Within DFT-r2SCAN, KVBr6 [C2/c] is found to have a high-frequency dielectric constant of 10.69.

Within DFT-r2SCAN, Sr2PdTiO6 [R-3] is found to have a high-frequency dielectric constant of 5.91, a min. optical phonon freq. of 9 cm⁻¹, a max. Gamma-point phonon frequency (incl. LO/TO splitting) of 823 cm⁻¹, a maximum refractive index n over all polarization directions of 2.59 and a largest principal Born effective charge of Ti of 8.29 e.

Lu$_{2}$MoN$_{6}$W [Pc, monoclinic] was studied in DFT-r2SCAN, where its high-frequency dielectric constant equals 12.00.

MoO$_{8}$V$_{2}$ [Cm, monoclinic] was studied in DFT-r2SCAN, where its high-frequency dielectric constant equals 5.52, its min. optical phonon freq. equals -114 cm⁻¹, its max. Gamma-point phonon frequency (incl. LO/TO splitting) equals 1088 cm⁻¹, its maximum refractive index n over all polarization directions equals 2.57 and its largest principal Born effective charge of V equals 7.20 e.

calcite LuBO3 [R-3c] was studied in DFT-HSE06, where its high-frequency dielectric constant equals 3.10, its frequency of the lowest Γ-point optical mode equals 109 cm⁻¹ and its max. Gamma-point phonon frequency (incl. LO/TO splitting) equals 1399 cm⁻¹.

elpasolite F$_{6}$NaRb$_{2}$Sc was studied in DFT-r2SCAN, where its high-frequency dielectric constant equals 2.14.

silver tetracyanoborate (AgBC$_{4}$N$_{4}$) [P-43m, cubic] was studied in DFT-r2SCAN, where its high-frequency dielectric constant equals 2.44, its frequency of the lowest Γ-point optical mode equals 39 cm⁻¹ and its max. Gamma-point phonon frequency (incl. LO/TO splitting) equals 2321 cm⁻¹.

Ac$_{2}$CsNaO$_{4}$ [P3m1, trigonal] was studied in DFT-PBEsol, where its high-frequency dielectric constant equals 3.98, its frequency of the lowest Γ-point optical mode equals 23 cm⁻¹, its max. Gamma-point phonon frequency (incl. LO/TO splitting) equals 445 cm⁻¹, its ionic part of the dielectric constant (ε$_{s}$ − ε$_{∞}$) equals 16.8 and its mean wavenumber of the polar vibrational modes equals 110 cm⁻¹.

Within DFT-r2SCAN, KLiO [P63/mmc] is found to have a high-frequency dielectric constant of 2.91, a frequency of the lowest Γ-point optical mode of 102 cm⁻¹, a max. Gamma-point phonon frequency (incl. LO/TO splitting) of 593 cm⁻¹, a lowest IR-active phonon frequency of 169 cm⁻¹ and a Δn(0) of 0.87.

Within DFT-r2SCAN, BaLu$_{2}$S$_{4}$ [P2/m, monoclinic] is found to have a high-frequency dielectric constant of 4.91, a min. optical phonon freq. of 54 cm⁻¹ and a phonon ω$_{max}$ of 320 cm⁻¹.

Within DFT-r2SCAN, Br$_{3}$KMg [Cmcm, orthorhombic] is found to have a high-frequency dielectric constant of 3.10.

Within DFT-HSE06, zirconium pyrovanadate (ZrV$_{2}$O$_{7}$) [R-3m, rhombohedral] is found to have a high-frequency dielectric constant of 3.27, a frequency of the lowest Γ-point optical mode of 36 cm⁻¹, a max. Gamma-point phonon frequency (incl. LO/TO splitting) of 1054 cm⁻¹, a largest principal Born effective charge of Zr of 8.06 e and a maximum refractive index n over all polarization directions of 1.82.